First-principles data

* 4-layer WS2 nanosheet with AbA–BcB–AbA–BcB interlayer registry, site letters run upward, anions uppercase, doped between two symmetric gate electrodes, Fermi statistics at 300 K, nuclei fixed, step = V_above − V_below with each vacuum potential extrapolated to mid-height between the outermost atoms: rev-vdW-DF2 (remark: the same calculation in r2SCAN+rVV10 missed its lab check) electrostatic potential step with 3×10¹³ electrons per cm² -31.3 mV
* 3-layer stack of InSe in AbbA CaaC AbbA stacking, site letters run upward, anions uppercase, doped between two symmetric gate electrodes, Fermi statistics at 300 K, nuclei fixed, step = V_above − V_below with each vacuum potential extrapolated to mid-height between the outermost atoms: rev-vdW-DF2 with spin-orbit coupling (remark: the same calculation in r2SCAN+rVV10 missed its lab check) electrostatic potential step with 3×10¹³ electrons per cm² 0.0 mV
* 3-ML H-MoTe2 with AbA/CaC/AbA interlayer registry, site letters run upward, anions uppercase, doped between two symmetric gate electrodes, Fermi statistics at 300 K, nuclei fixed, step = V_above − V_below with each vacuum potential extrapolated to mid-height between the outermost atoms: rev-vdW-DF2 with spin-orbit coupling (remark: the same calculation in r2SCAN+rVV10 missed its lab check) electrostatic potential step with 3×10¹³ electrons per cm² 0.0 mV
* AbA BcB AbA polytype of 3-layer MoSe2, site letters run upward, anions uppercase, doped between two symmetric gate electrodes, Fermi statistics at 300 K, nuclei fixed, step = V_above − V_below with each vacuum potential extrapolated to mid-height between the outermost atoms: r2SCAN+rVV10 (remark: this method missed its lab check) electrostatic potential step with 3×10¹³ electrons per cm² 0.0 mV
* untwisted double-layer MoS2 with staggered AbA BcB stacking order, site letters run upward, anions uppercase, doped between two symmetric gate electrodes, Fermi statistics at 300 K, nuclei fixed, step = V_above − V_below with each vacuum potential extrapolated to mid-height between the outermost atoms: LDA (remark: the same calculation in r2SCAN+rVV10 missed its lab check) electrostatic potential step with 3×10¹³ electrons per cm² -44.3 mV
* 4-layer WSe2 nanosheet with AbA–BcB–AbA–BcB interlayer registry, site letters run upward, anions uppercase, doped between two symmetric gate electrodes, Fermi statistics at 300 K, nuclei fixed, step = V_above − V_below with each vacuum potential extrapolated to mid-height between the outermost atoms: r2SCAN+rVV10 (remark: this method missed its lab check) electrostatic potential step with 3×10¹³ electrons per cm² -21.0 mV